Calculated properties

formula & space group & case & method & remark & EA [eV] & measured \\
\hline
SiGe (0 0 1) & C2/c & 7.2 Å film with H-terminated surfaces & PBEsol & - & 3.60 & - \\
2H-gallium antimonide (10$\bar{1}$0) & - & 11.2 Å thick film & WC & - & 4.10 & GaSb (F-43m): electron affinity 4.06 eV (approximate value) \\
Al$_{2}$GeSiO$_{7}$ (0 1 0) & Cm & 7.8 Å thick film & r2SCAN & - & 4.20 & - \\
Sc2GaN3 & P-3m1 & (10-10) surface, 10.9 Å film & HSE06 & - & 2.94 & - \\
silica (0 1 0) & Pna2$_{1}$ & 14.3 Å thick film & PW91 & - & 4.32 & SiO2 (phase not stated): electron affinity 0.9 eV \\
GeBiSbTe4 & R3m & isolated sheet, 1 ML & rev-vdW-DF2 & - & 4.36 & - \\
Ba$_{3}$SrF$_{4}$I$_{4}$ & - & atomically thin sheet & PBE+D3(BJ) & doubtful & 2.54 & - \\
indium monotelluride & R3m & atomically thin sheet, 1L nanosheet & vdW-DF & - & 4.24 & - \\